Q: What does G0W0@ωB97X-D3(BJ)//ωB97X-D3(BJ) give for gaseous B(OiPr)3 (name: triisopropoxyborane)?
A: The IE of occupied level 13, numbered from the top with degenerate levels merged is 15.6 eV, the IE of occupied level 14, numbered from the top with degenerate levels merged is 17.1 eV, the IE of occupied level 15, numbered from the top with degenerate levels merged is 17.8 eV, the IE of occupied level 16, numbered from the top with degenerate levels merged is 19.6 eV and the IE of occupied level 17, numbered from the top with degenerate levels merged is 19.9 eV.

Q: What does G0W0@ωB97X-D3(BJ)//ωB97X-D3(BJ) give for gaseous MoPhF5 (name: pentafluoro(phenyl)molybdenum) (remark: not checked against measurements)?
A: The IE of occupied level 13, numbered from the top with degenerate levels merged is 15.9 eV, the IE of occupied level 14, numbered from the top with degenerate levels merged is 16.4 eV, the IE of occupied level 15, numbered from the top with degenerate levels merged is 17.1 eV, the IE of occupied level 16, numbered from the top with degenerate levels merged is 17.4 eV, the IE of occupied level 17, numbered from the top with degenerate levels merged is 18.0 eV and the IE of occupied level 18, numbered from the top with degenerate levels merged is 18.0 eV.

Task: estimate the G0W0@ωB97X-D3(BJ)//ωB97X-D3(BJ) result for gaseous Te(SiMe3) (name: (trimethylsilyl)tellurium) (remark: not checked against measurements).
Answer: IE of occupied level 13, numbered from the top with degenerate levels merged 22.3 eV and IE of occupied level 14, numbered from the top with degenerate levels merged 23.2 eV

Task: estimate the G0W0@ωB97X-D3(BJ)//ωB97X-D3(BJ) result for gaseous Ir(iPr-amd)(CO) (name: carbonyl(N,N'-diisopropylacetamidinato)iridium) (remark: not checked against measurements).
Answer: IE of occupied level 13, numbered from the top with degenerate levels merged 14.5 eV, IE of occupied level 14, numbered from the top with degenerate levels merged 14.6 eV, IE of occupied level 15, numbered from the top with degenerate levels merged 14.8 eV, IE of occupied level 16, numbered from the top with degenerate levels merged 15.3 eV, IE of occupied level 17, numbered from the top with degenerate levels merged 15.4 eV and IE of occupied level 18, numbered from the top with degenerate levels merged 15.5 eV

Q: What does G0W0@ωB97X-D3(BJ)//ωB97X-D3(BJ) give for gaseous Hf(tBu)(OMe)3 (name: (tert-butyl)trimethoxohafnium) (remark: not checked against measurements)?
A: The IE of occupied level 13, numbered from the top with degenerate levels merged is 17.3 eV, the IE of occupied level 14, numbered from the top with degenerate levels merged is 21.8 eV, the IE of occupied level 15, numbered from the top with degenerate levels merged is 21.9 eV, the IE of occupied level 16, numbered from the top with degenerate levels merged is 24.5 eV and the IE of occupied level 17, numbered from the top with degenerate levels merged is 30.0 eV.

Task: estimate the G0W0@ωB97X-D3(BJ)//ωB97X-D3(BJ) result for gaseous SiPhF2 (name: difluoro(phenyl)silicon) (remark: not checked against measurements).
Answer: IE of occupied level 13, numbered from the top with degenerate levels merged 15.6 eV, IE of occupied level 14, numbered from the top with degenerate levels merged 16.0 eV, IE of occupied level 15, numbered from the top with degenerate levels merged 16.1 eV, IE of occupied level 16, numbered from the top with degenerate levels merged 16.2 eV, IE of occupied level 17, numbered from the top with degenerate levels merged 16.5 eV and IE of occupied level 18, numbered from the top with degenerate levels merged 17.3 eV

Task: estimate the G0W0@ωB97X-D3(BJ)//ωB97X-D3(BJ) result for gaseous MoF4(OH) (name: tetrafluoro(hydroxo)molybdenum) (remark: not checked against measurements).
Answer: IE of occupied level 13, numbered from the top with degenerate levels merged 17.7 eV, IE of occupied level 14, numbered from the top with degenerate levels merged 18.3 eV, IE of occupied level 15, numbered from the top with degenerate levels merged 18.9 eV, IE of occupied level 16, numbered from the top with degenerate levels merged 32.3 eV, IE of occupied level 17, numbered from the top with degenerate levels merged 35.6 eV and IE of occupied level 18, numbered from the top with degenerate levels merged 36.6 eV

Task: estimate the G0W0@ωB97X-D3(BJ)//ωB97X-D3(BJ) result for gaseous Sc(OH)(OiPr)2 (name: hydroxodiisopropoxoscandium) (remark: not checked against measurements).
Answer: IE of occupied level 13, numbered from the top with degenerate levels merged 22.3 eV, IE of occupied level 14, numbered from the top with degenerate levels merged 24.1 eV, IE of occupied level 15, numbered from the top with degenerate levels merged 29.4 eV, IE of occupied level 16, numbered from the top with degenerate levels merged 38.5 eV and IE of occupied level 17, numbered from the top with degenerate levels merged 39.5 eV